Computed values

1. BaNiP (Cmce), (310) surface plane, spin-unpolarized: DFT (r2SCAN) work function φ 1.87 eV
2. Hf3NbO (Pm-3m): DFT (r2SCAN) bulk modulus 162 GPa
3. Y2O2(O2) (C2/m): DFT (r2SCAN) formation energy from the elements -3.23 eV/atom
4. Na2SrBi3ReO13 (P-3): G0W0@r2SCAN computed G0W0 band gap 3.08 eV
5. hexagonal antiperovskite Ba3SbN, (10-11) surface plane: DFT (r2SCAN) (remark: may be polar) surface energy 0.52 J/m^2
6. Ni6ZnGa5 (P-6m2): DFT (r2SCAN) V/N 13.9 A^3/atom
7. YBiSe3 (R3m), V_Bi^0 defect: r2SCAN+rVV10 total magnetic moment change ΔM upon vacancy formation 0.00 μ_B
8. Cu2HfTe4 (R-3m): r2SCAN+rVV10 V/N 27.0 A^3/atom
9. InTh5Te4 (P2/m), (001) surface: r2SCAN+rVV10 work function φ 2.63 eV
10. BeGa2GeAs4 (I-42m): DFT (r2SCAN) ρ_calc 5.08 g cm⁻³, ΔE vs. competing phases 10 meV atom⁻¹, cohesive energy per atom 3.43 eV/atom
11. Ni11O10 (P-3m1): DFT (r2SCAN) formation energy from the elements -1.07 eV/atom
12. NbMoSi (P-62m): DFT (r2SCAN) net magnetic moment μ 0.00 μ_B/atom